Calculated properties

DFT (r2SCAN) predicts that the (20-21) surface of MnPdSi [P-62m] (ending in MnSi over MnPd2Si and, on the other side, ending in Pd over MnSi) has an average surface formation energy of 1.51 J m⁻² and a mean surface stress (fxx + fyy)/2 (tension positive) of 1.7 N/m.

DFT (r2SCAN) gives a (101)-oriented TbIrSi3 surface [I4mm, no. 107] (a half-occupied layer of Tb termination above Si) an average surface formation energy of 1.45 J m⁻² and a mean surface stress (fxx + fyy)/2 (tension positive) of 1.5 N/m.

DFT (r2SCAN) predicts that a (100)-oriented Gd2Au2Sn surface [P4/mbm, no. 127] (Sn termination above Au and, on the other side, Au termination above Gd) has an average surface formation energy of 1.06 J m⁻² and a mean surface stress (fxx + fyy)/2 (tension positive) of 1.8 N/m.

DFT (r2SCAN) predicts that a (100)-oriented ordered Zr0.5Ti1.5Cu surface [P4mm, no. 99] (ZrTiCu termination above Ti2Cu and, on the other side, Ti2Cu termination above ZrTiCu) has an average surface formation energy of 2.20 J m⁻² and a mean surface stress (fxx + fyy)/2 (tension positive) of 2.6 N/m.

r2SCAN+rVV10 gives the (110) surface of CsHg5Cl11 [C2/m] (ending in Cl over HgCl and, on the other side, ending in Cl over Cl and Hg) an average surface formation energy of 0.19 J m⁻² and a mean surface stress (fxx + fyy)/2 (tension positive) of 0.1 N/m.

DFT (r2SCAN) predicts that a (111)-oriented Heusler Ni2TiIn surface (a half-occupied layer of Ni termination above Ti and, on the other side, a half-occupied layer of Ni termination above In) has an average surface formation energy of 1.97 J m⁻² and a mean surface stress (fxx + fyy)/2 (tension positive) of 2.3 N/m.

r2SCAN+U gives a (110)-oriented Sr2MnGe2O7 melilite surface (GeO termination above 2 O and, on the other side, Sr termination above 2 O) an average surface formation energy of 1.03 J m⁻², a surface LUMO depth below the bulk conduction band minimum of 0.40 eV and a mean surface stress (fxx + fyy)/2 (tension positive) of -0.1 N/m.

DFT (r2SCAN) gives a (0001)-oriented Ti4Al2CN surface [P-3m1, no. 164] (Al termination above Ti and N and, on the other side, Ti termination above C) an average surface formation energy of 2.28 J m⁻² and a mean surface stress (fxx + fyy)/2 (tension positive) of 2.5 N/m.

DFT (r2SCAN) predicts that a (0001)-oriented CrNb4S8 surface [P6_3/mmc, no. 194] (Cr termination above 4 S and, on the other side, 4 S termination above 4 Nb) has an average surface formation energy of 0.69 J m⁻² and a mean surface stress (fxx + fyy)/2 (tension positive) of -0.5 N/m.

DFT (r2SCAN) gives the (10-11) surface of SrLaPd4In2 [P-6m2] (ending in Pd over Pd and, on the other side, ending in In over Pd) an average surface formation energy of 1.06 J m⁻² and a mean surface stress (fxx + fyy)/2 (tension positive) of 0.7 N/m.

DFT (r2SCAN) predicts that a (001)-oriented LaPtSn3 surface [Cmmm, no. 65] (LaSn termination above PtSn2 and, on the other side, PtSn2 termination above LaSn) has an average surface formation energy of 1.00 J m⁻² and a mean surface stress (fxx + fyy)/2 (tension positive) of 0.8 N/m.

DFT (r2SCAN) gives a (001)-oriented Sc5NiZn4 surface [P4/mmm, no. 123] (Sc termination above Ni and, on the other side, Zn termination above Sc, Zn, Sc, Zn, Sc and Zn) an average surface formation energy of 1.52 J m⁻² and a mean surface stress (fxx + fyy)/2 (tension positive) of 1.6 N/m.